Computed values

compound, symmetry, case, theory, remark, largest on-site spin moment [Bohr magnetons]
cubic CsRb2CrF6, "Fm-3m, No. 225", -, GGA-PBEsol, -, 2.496
monoclinic Na6CrFeSi2C2O14, "Pm, No. 6", -, r²SCAN+rVV10, not the ground state, 4.007
rhombohedral BaOsF6, "R-3m, No. 166", -, r²SCAN+rVV10, -, 1.202
rhombohedral ZnRhF6 (10-10), "R-3, No. 148", 4.3 Å film, HSE, -, 0.693
tetragonal ZrMnGe2, "P4/nmm, No. 129", -, r²SCAN, -, 2.771
triclinic SiSTe, "P-1, No. 2", "Al atom occupying a Si lattice site, 1 in 12", r²SCAN+D3(BJ), -, 0.186
tetragonal NiBi2O6 (001), "P4_2/mnm, No. 136", 4.9 Å film, HSE, -, 0.491
tetragonal VNbO4 (001), "I4_1/a, No. 88", 10.1 Å film, GGA-PBEsol, -, 1.544
güggenite (MgCu2O3), -, "Cr atom occupying a Cu lattice site, 1 in 16", HSE12, -, 2.615
alpha-Li2O, -, "Ru atom occupying a Li lattice site, 1 in 32", GGA-PBEsol, doubtful: two programs disagree under PBEsol, 1.608
ScIn2CrO6, R3, -, WC, -, 2.581
rhombohedral BaMnS2O8, "R-3, No. 148", -, GGA-PBEsol, -, 4.362